Computed values

Formula, Space group, Functional, Result
Co-Ni compound CoNi3, I4/mmm, r²SCAN, bulk resistivity times mean free path along the axis where the product is largest 6.88 ×10⁻¹⁶ Ω m²; spin polarisation of the current 50 %
RhCuGa2, Cmme, r²SCAN, bulk resistivity times mean free path along the axis where the product is largest 78.7 ×10⁻¹⁶ Ω m²
TiMnSi4, P2, r²SCAN, bulk resistivity times mean free path along the axis where the product is largest 51.8 ×10⁻¹⁶ Ω m²
Ag7Zn2Ga3, P2/m, r²SCAN, bulk resistivity times mean free path along the axis where the product is largest 14.4 ×10⁻¹⁶ Ω m²
Ca-Ir-Al compound CaIr2Al3, Cmcm, r²SCAN, bulk resistivity times mean free path along the axis where the product is largest 22.1 ×10⁻¹⁶ Ω m²
CePt, Cmcm, r²SCAN, bulk resistivity times mean free path along the axis where the product is largest 12.9 ×10⁻¹⁶ Ω m²; spin polarisation of the current -33 %
Y-Pd-Ga compound Y6Pd5Ga, Cmmm, r²SCAN, bulk resistivity times mean free path along the axis where the product is largest 17.3 ×10⁻¹⁶ Ω m²
SrAgAuZn, R3m, r²SCAN, bulk resistivity times mean free path along the axis where the product is largest 27.5 ×10⁻¹⁶ Ω m²